| crystal | symmetry | system | method | remark | result |
|---|---|---|---|---|---|
| tellurium disulfide | C2, No. 5 | ultrathin sheet, layer count 1 | PET-OMat-S+D3(BJ) (machine-learned potential) | doubtful: it relaxed to a cell whose proportions differ from the given one's by over 8% | cleaving energy 0.4 J m-2 |
| cesium hexafluorobromate(V) | R$\bar{3}$m, No. 166 | (11$\bar{2}$0) surface, 8.6 Å thick | DFT (PBEsol) | - | surface energy σ 0.1 J m-2 |
| SnGe$_{2}$Se$_{2}$Te | P3m1, No. 156 | - | DFT-LDA | - | calculated maximum gap around the Fermi energy 0.364 eV; calculated electronic gap between occupied and empty levels 0.364 eV |
| TiCrN | P4/nmm | (100) surface, 7.3 Å film | r2SCAN meta-GGA | doubtful | near-Fermi-level density of states (DOS, window half-width ≈ 0.2 eV) 0.459 states/eV per atom; spin polarization near the Fermi level -0.05 %; largest local spin magnetic moment μ$_{spin}$ 2.674 Bohr magnetons |
| TaRu$_{2}$RhAl$_{2}$ | P4mm, No. 99 | neutral Ru vacancy (site 3 of 4), 48 atoms per supercell, pure elements as reference | PET-MAD-S 1.6 (machine-learned potential) | - | formation energy E$_{f}$ 1.7 eV |
| Hf$_{2}$Ta$_{6}$SiGe$_{3}$ | C2, No. 5 | - | r2SCAN meta-GGA | - | near-Fermi-level density of states (DOS, window half-width ≈ 0.4 eV) 0.526 states/eV per atom; energy relative to the composition-weighted average of HfTa$_{3}$Si$_{2}$ and HfTa$_{3}$Ge$_{2}$ in their Fmm2 forms 0.702 meV per atom |
| Li3ClI2 | Imm2 | Br substituting for I, 1 in 10 | r2SCAN meta-GGA | - | energy of substitution -0.6 eV |
| manganese(II) diarsenate | C2/m, No. 12 | (110) surface, 10.4 Å thick | BLYP+U | not the ground state | largest local spin magnetic moment μ$_{spin}$ 4.646 Bohr magnetons |
| Ru$_{2}$PtNi | R3m, No. 160 | (11$\bar{2}$0) surface, 4.0 Å thick | SOGGA | - | E$_{vac}$ − E$_{F}$ 4.7 eV |
| Nb$_{6}$AlGaC$_{2}$ | Amm2, No. 38 | - | PET-OMat-S (machine-learned potential) | - | heat of formation -0.5 eV per atom |
| Ba$_{3}$ScNb$_{2}$O$_{9}$ | P$\bar{3}$m1, No. 164 | neutral Nb vacancy, 30-site supercell | optPBE-vdW | - | near-Fermi-level density of states (DOS, window half-width ≈ 0.4 eV) 0.687 states/eV per atom |
| Y$_{3}$Sc$_{2}$ | R$\bar{3}$m, No. 166 | (11$\bar{2}$0) surface, 5.1 Å thick | DFT (PBEsol) | - | calculated energy gap 0.0 eV |
| CoAg | P$\bar{3}$m1, No. 164 | Ag-site Au (site 3 of 3), dopant: Au, 4.17% | TM | - | near-Fermi-level density of states (DOS, window half-width ≈ 0.4 eV) 0.753 states/eV per atom; spin polarization near the Fermi level -56.56 %; net magnetic moment of the simulation cell (spin only) 40.14 Bohr magnetons; largest local spin magnetic moment μ$_{spin}$ 1.801 Bohr magnetons |
| RuCo$_{2}$Ni$_{2}$ | C2/m, No. 12 | (100) surface, 10.8 Å thick | HSE12s | doubtful: it includes the strain energy of another functional's geometry | surface energy σ 1.8 J m-2 |
| TiRhPtAu | I$\bar{4}$m2, No. 119 | - | PET-MAD-S 1.6 (machine-learned potential) | - | bulk modulus B$_{0}$ 195 GPa |
| Hf10MoGe5 | Amm2 | far pair | rev-vdW-DF2 | - | near-Fermi-level density of states (DOS, window half-width ≈ 0.4 eV) 0.697 states/eV per atom |
| TiIrGe | Pnma, No. 62 | (010) surface, 7.9 Å thick | DFT-LDA | - | IP 4.5 eV |
| Na2BiInSe4 | P2/m | neutral Bi-on-Na antisite (site 1 of 2), 32-atom cell | DFT (PBEsol) | doubtful | calculated electronic gap between occupied and empty levels 0.000 eV |
| MgYPd5P2 | P4/mmm | - | LAK | - | heat of formation -0.8 eV per atom |
| CoPd$_{4}$Ni$_{3}$ | P3m1, No. 156 | (11$\bar{2}$0) surface, 5.3 Å thick | HSE06 hybrid DFT | - | E$_{vac}$ − E$_{F}$ 4.6 eV |
| VCrIr$_{6}$ | P$\bar{6}$m2, No. 187 | Ir-site Fe (site 2 of 2), sublattice concentration 1/18 | PET-OMat-S (machine-learned potential) | - | energy of substitution 0.4 eV |
| TiCoPdGa | I$\bar{4}$m2, No. 119 | Ga-site Ge, sublattice concentration 1/8 | r2SCAN meta-GGA | - | energy of substitution 0.5 eV |
| Si$_{2}$S$_{3}$O | C2, No. 5 | - | HSE06 hybrid DFT | - | volume per atom 21 Å^3/atom |
| YPd$_{9}$In$_{2}$ | P4/mmm, No. 123 | neutral Pd on the In site, 24 atoms per supercell, pure elements as reference | HSE06 hybrid DFT | doubtful: it includes the strain energy of another functional's geometry | formation energy E$_{f}$ 2.4 eV |
| KNaEuNbO$_{5}$ | P4/nmm, No. 129 | - | PBE0 | - | calculated electronic gap between occupied and empty levels 4.384 eV; largest local spin magnetic moment μ$_{spin}$ 6.003 Bohr magnetons |
| InGa$_{6}$Sb$_{7}$ | R3m, No. 160 | neutral In on the Sb site (site 3 of 7), 42-site supercell | r2SCAN meta-GGA | - | calculated electronic gap between occupied and empty levels 0.000 eV |
| Sb3Te2 | R-3m | neutral Sb vacancy (6-fold site), 65-atom cell, Te-rich | MACE-MPA-0 (machine-learned potential) | doubtful: it relaxed to a cell whose proportions differ from the given one's by over 8% | formation energy E$_{f}$ 1.0 eV |
| ScPd2In2 | P-3m1 | (0001) surface, 10.9 Å film | MS-PBEl | - | surface energy σ 1.0 J m-2 |
| Ge$_{15}$C | P1, No. 1 | neutral Ge vacancy (site 3 of 15), 32-site supercell | DFT (PBEsol) | - | near-Fermi-level density of states (DOS, window half-width ≈ 0.4 eV) 0.218 states/eV per atom |
| MgBeSn$_{2}$P$_{4}$ | I$\bar{4}$, No. 82 | - | mBEEF | - | electron band mass 0.28 mₑ |
| Y$_{2}$ScGa$_{9}$ | P4/mmm, No. 123 | neutral Y self-interstitial, 24-site supercell | r2SCAN meta-GGA | - | largest host-atom relaxation distance 2.349 Å |
| La2Ir4CuGa3 | P-4m2 | neutral Ga vacancy (4-fold site), 30-atom cell, from the pure elements | r²SCAN+SOC | doubtful: it includes the strain energy of another functional's geometry | formation energy E$_{f}$ 2.8 eV |